DFT results

| crystal | space group | theory | remark | Debye temperature (elastic) [K] | experimental value |
|---|---|---|---|---|---|
| Cd4Hg2SeS5 | P3m1 | PET-OMat-S (machine-learned potential) | - | 193.4 | - |
| Sc3In2N5 | C2/m | GGA-PBEsol | - | 644.5 | - |
| Na4Br3Cl | Pm-3m, No. 221 | PBEsol+D3(BJ) | - | 250.5 | - |
| WIrO4 | Cmmm | GGA-PBEsol | - | 435.2 | - |
| Mn2V2O7 | C2/m | r²SCAN | - | 465.1 | - |
| CuAu-I AlGaAs2 | - | GFN1-xTB (tight binding) | - | 296.3 | - |
| Cd3GeS4 | R3m, No. 160 | MACE-MPA-0 (machine-learned potential) | - | 234.7 | - |
| Zn2SnSiO6 | R3, No. 146 | SevenNet-l3i5+D3(BJ) (machine-learned potential) | - | 416.7 | - |
| Sc4InGaAl2O12 | R3, No. 146 | MACE-MPA-0+D3(BJ) (machine-learned potential) | - | 653.2 | - |
| GeSn3Si2N8 | Pm, No. 6 | PET-OMat-S (machine-learned potential) | - | 444.8 | - |
| InAl3Sb4 | Pmm2, No. 25 | GGA-PBE | - | 253.5 | - |
| In2ScAlN4 | P2/m, No. 10 | PET-OMat-S+D3(BJ) (machine-learned potential) | - | 607.8 | - |
| Y3BiO4Se2 | Amm2, No. 38 | GGA-PBEsol | - | 294.3 | - |
| Te2TiO6 | P21/c | SevenNet-0 (machine-learned potential) | - | 217.3 | - |
| fcc thorium | - | r²SCAN | doubtful | 196.2 | Debye temperature 165 K (α, A1) |
| AgCu | P3m1, No. 156 | GGA-PBEsol | - | 277.7 | - |